{"compound": "Zr5Ir3H", "space_group": "#193", "method": "a learned potential, quasi-harmonic to first order, on a structure that the potential relaxed and DFT didn't", "αc (300 K, MLIP) [ppm/°C]": 13.1}
{"compound": "MgNiN", "space_group": "#187", "method": "a learned potential, quasi-harmonic to first order, on a structure that the potential relaxed and DFT didn't", "αc (300 K, MLIP) [ppm/°C]": 1.1}
{"compound": "Y3Tc", "space_group": "Pnma", "method": "a learned potential, quasi-harmonic to first order, on a structure that the potential relaxed and DFT didn't", "αc (300 K, MLIP) [ppm/°C]": -1.5}
{"compound": "Mo4Ni3Al5B4", "space_group": "#47", "method": "a learned potential, quasi-harmonic to first order, on a structure that the potential relaxed and DFT didn't", "αc (300 K, MLIP) [ppm/°C]": 9.1}
{"compound": "MgZr", "space_group": "#221", "method": "PET-OMAD, quasi-harmonic to first order, on a structure that the potential relaxed and DFT didn't", "αc (300 K, MLIP) [ppm/°C]": 13.9}
{"compound": "Mg4Ir7Sb6", "space_group": "#229", "method": "a learned potential, quasi-harmonic to first order, on a structure that the potential relaxed and DFT didn't", "αc (300 K, MLIP) [ppm/°C]": 9.5}
{"compound": "HoPd6Ge3", "space_group": "#187", "method": "a learned potential, quasi-harmonic to first order, on a structure that the potential relaxed and DFT didn't", "αc (300 K, MLIP) [ppm/°C]": 12.9}
{"compound": "Zr2CuSb3", "space_group": "P-4m2", "method": "a learned potential, quasi-harmonic to first order, on a structure that the potential relaxed and DFT didn't", "αc (300 K, MLIP) [ppm/°C]": 5.9}
{"compound": "Mo3Te2Br2", "space_group": "#146", "method": "a learned potential, quasi-harmonic to first order, on a structure that the potential relaxed and DFT didn't", "αc (300 K, MLIP) [ppm/°C]": 10.1}
{"compound": "LaB2C4", "space_group": "#65", "method": "a learned potential, quasi-harmonic to first order, on a structure that the potential relaxed and DFT didn't", "αc (300 K, MLIP) [ppm/°C]": 11.6}
{"compound": "Hf2NbZn", "space_group": "#225", "method": "a learned potential, quasi-harmonic to first order, on a structure that the potential relaxed and DFT didn't", "αc (300 K, MLIP) [ppm/°C]": 9.0}
{"compound": "La3TiSb5", "space_group": "P63/mcm", "method": "a learned potential, quasi-harmonic to first order, on a structure that the potential relaxed and DFT didn't", "αc (300 K, MLIP) [ppm/°C]": 15.3}
{"compound": "TbPdIn", "space_group": "#189", "method": "a learned potential, quasi-harmonic to first order, on a structure that the potential relaxed and DFT didn't", "αc (300 K, MLIP) [ppm/°C]": 12.1}
{"compound": "MgPd6PbB", "space_group": "#129", "method": "a learned potential, quasi-harmonic to first order, on a structure that the potential relaxed and DFT didn't", "αc (300 K, MLIP) [ppm/°C]": 11.7}
{"compound": "Au2ZnP5", "space_group": "#216", "method": "a learned potential, quasi-harmonic to first order, on a structure that the potential relaxed and DFT didn't", "αc (300 K, MLIP) [ppm/°C]": 13.5}
{"compound": "PrMgAu2", "space_group": "#194", "method": "a learned potential, quasi-harmonic to first order, on a structure that the potential relaxed and DFT didn't", "αc (300 K, MLIP) [ppm/°C]": 10.8}